Within PBEsol+D3(BJ), N replacing O in F$_2$OTe (space group Pca2$_1$, #29) (12.5% N) is found to have a cell spin magnetic moment of 1 μ_B and a maximum local spin moment of 0.298 μ_B. Cu replacing Mg in La$_2$MgO$_6$Si (space group R-3, #148) (1 in 7) was studied in r2SCAN+rVV10, where its cell spin magnetic moment equals 1 μ_B and its maximum local spin moment equals 0.696 μ_B. Within SOGGA, C replacing N (next to 1 Ge and 3 Sc) in GeN$_8$Sc$_6$Zn (space group P-42m, #111) (1 in 16) is found to have a cell spin magnetic moment of 0.998 μ_B and a maximum local spin moment of 0.328 μ_B. Within DFT (PBEsol), Al replacing Sn in Cd$_2$HfO$_6$Sn (space group R3, #146) (1 in 4) (remark: doubtful: the moment doesn't fit the electron count, so bands are partly filled on this k-mesh) is found to have a cell spin magnetic moment of 0.849 μ_B and a maximum local spin moment of 0.083 μ_B. A neutral Zn vacancy (site 1 of 3) in Cd$_3$HgS$_7$Zn$_3$ (space group R3m, #160) (42-atom cell) was studied in r2SCAN+D3(BJ) (remark: doubtful: the moment doesn't fit the electron count, so bands are partly filled on this k-mesh), where its cell spin magnetic moment equals 1.75 μ_B and its maximum local spin moment equals 0.288 μ_B. S replacing O in Ba$_2$BiO$_6$Os (space group R-3, #148) (1 in 18) was studied in hybrid DFT (HSE06) (remark: not the ground state; doubtful: two programs disagree under PBEsol), where its cell spin magnetic moment equals 9 μ_B. Ta substituting for Mg in bridgmanite (MgSiO3) (space group Pnma) (1 in 8) was studied in DFT (PBEsol) (remark: doubtful: the moment doesn't fit the electron count, so bands are partly filled on this k-mesh), where its cell spin magnetic moment equals 1.518 μ_B and its maximum local spin moment equals 1.033 μ_B. Within DFT (r2SCAN), Pt replacing Al in silver aluminum disulfide (AgAlS$_2$) (space group P3m1, #156) (1 in 9) is found to have a cell spin magnetic moment of 1 μ_B and a maximum local spin moment of 0.410 μ_B. Within rVV10, a neutral In vacancy (site 3 of 6) in ordered In$_{0.75}$Ga$_{0.25}$Te$_{0.375}$Se$_{0.625}$ (space group P3m1, #156) (48-atom cell) (remark: doubtful: the moment doesn't fit the electron count, so bands are partly filled on this k-mesh) is found to have a cell spin magnetic moment of 0.514 μ_B and a maximum local spin moment of 0.038 μ_B. A neutral Cd vacancy in Cm$_3$CdO$_4$ (space group R-3m, #166) (32-atom cell) was studied in hybrid DFT (HSE06), where its cell spin magnetic moment equals 0.059 μ_B and its maximum local spin moment equals 6.585 μ_B. Dy substituting for Gd in GdAlO3 perovskite (space group Pnma) (25% Dy) was studied in DFT (r2SCAN), where its cell spin magnetic moment equals 26 μ_B and its maximum local spin moment equals 6.863 μ_B. Ag replacing Mg in Al$_2$GeMgO$_6$ (space group C2/c, #15) (1 in 4) was studied in DFT (PBEsol), where its cell spin magnetic moment equals 1 μ_B and its maximum local spin moment equals 0.398 μ_B. Within DFT (r2SCAN), a neutral F vacancy in BFKO$_4$P (space group Cc, #9) (48-atom cell) is found to have a cell spin magnetic moment of 1 μ_B and a maximum local spin moment of 0.195 μ_B. Within BEEF-vdW, a neutral Pr vacancy in O$_6$PrSbSr$_2$ (space group P2$_1$/c, #14) (40-atom cell) is found to have a cell spin magnetic moment of 2.998 μ_B and a maximum local spin moment of 1.142 μ_B. Within r2SCAN+D3(BJ)-ATM, Y replacing Ca in CaCl$_3$Li (space group R3c, #161) (1 in 6) is found to have a cell spin magnetic moment of 1 μ_B and a maximum local spin moment of 0.497 μ_B. Pb replacing Na in Na$_2$O$_4$Rb$_2$Th (space group C2/m, #12) (1 in 6) was studied in DFT (LDA) (remark: doubtful: the run may have ended in a false, metastable or unconverged electronic or spin state), where its cell spin magnetic moment equals 0.002 μ_B and its maximum local spin moment equals 0.000 μ_B. Sb replacing Te in BaLi$_2$SiTe$_4$ (space group I-42m, #121) (1 in 16) was studied in r2SCAN+rVV10, where its cell spin magnetic moment equals 1 μ_B and its maximum local spin moment equals 0.258 μ_B. Within PBEsol+D3(BJ), Bi substituting for Se in MgZnSeTe (space group R3m) (1 in 16) is found to have a cell spin magnetic moment of 1 μ_B and a maximum local spin moment of 0.428 μ_B. Within HISS, a neutral I vacancy in a sheet of I$_6$Mg$_2$Mn (36-atom cell) is found to have a cell spin magnetic moment of 19 μ_B and a maximum local spin moment of 4.742 μ_B. Zn replacing Ga (site 4 of 4) in Al$_2$Ga$_4$P$_3$Sb$_3$ (space group P3m1, #156) (1 in 12) was studied in DFT (PBEsol) (remark: doubtful), where its cell spin magnetic moment equals 0.165 μ_B and its maximum local spin moment equals 0.019 μ_B. Au replacing Mn in HMnNiO$_3$ (space group Cmc2$_1$, #36) (1 in 4) was studied in DFT (r2SCAN), where its cell spin magnetic moment equals 4 μ_B and its maximum local spin moment equals 3.376 μ_B. Tl substituting for Cd (site 3 of 5) in Cd5ZnS5Te (space group P3m1) (1 in 20) was studied in BEEF-vdW (remark: doubtful: the moment doesn't fit the electron count, so bands are partly filled on this k-mesh), where its cell spin magnetic moment equals 0.555 μ_B and its maximum local spin moment equals 0.118 μ_B. N replacing O (next to 1 V) in CaO$_5$V$_2$ (space group Pmmn, #59) (1 in 20) was studied in vdW-DF-cx (remark: not the ground state), where its cell spin magnetic moment equals 7 μ_B and its maximum local spin moment equals 0.949 μ_B. Within AM05, Hg replacing Cd in Cd$_2$MnO$_6$Sb (space group C2/m, #12) (1 in 8) (remark: not the ground state) is found to have a cell spin magnetic moment of 16 μ_B and a maximum local spin moment of 3.609 μ_B. Within DFT (PBEsol), Ru replacing Si in orthorhombic silicon(IV) selenide (1 in 12) is found to have a cell spin magnetic moment of 2 μ_B and a maximum local spin moment of 1.156 μ_B. Within rev-vdW-DF2, a neutral Ta vacancy in KLi$_6$O$_6$Ta (space group R-3m, #166) (56-atom cell) is found to have a cell spin magnetic moment of 5.001 μ_B and a maximum local spin moment of 0.572 μ_B. Pt replacing Al in calcium titanate-type magnesium aluminum oxide (1 in 12) was studied in TASK, where its cell spin magnetic moment equals 0.996 μ_B and its maximum local spin moment equals 0.637 μ_B. Within BEEF-vdW, a neutral Si vacancy in langasite Ba$_3$Fe$_3$O$_{14}$Si$_2$Ta (46-atom cell) (remark: not the ground state) is found to have a cell spin magnetic moment of 28 μ_B and a maximum local spin moment of 3.926 μ_B. Na replacing Mg in wurtzite magnesium selenide (space group P6$_3$mc, #186) (1 in 18) was studied in rVV10, where its cell spin magnetic moment equals 0.998 μ_B and its maximum local spin moment equals 0.116 μ_B. Within hybrid DFT (HSE06), N replacing O in plutonium(IV) oxide (PuO$_2$) (space group Fm-3m, #225) (1 in 16) is found to have a cell spin magnetic moment of 31 μ_B and a maximum local spin moment of 3.632 μ_B. Within DFT (PBEsol), neutral interstitial F in ordered Sn$_{0.5}$Si$_{0.5}$O$_2$ (space group Cmmm, #65) (24-atom cell) is found to have a cell spin magnetic moment of 1 μ_B and a maximum local spin moment of 0.578 μ_B. Within HISS, Li replacing Zn (next to 5 Pd, 1 Ti and 8 Zn) in Pd$_2$TiZn$_3$ (space group P4mm, #99) (1 in 12) (remark: doubtful) is found to have a cell spin magnetic moment of 4.235 μ_B.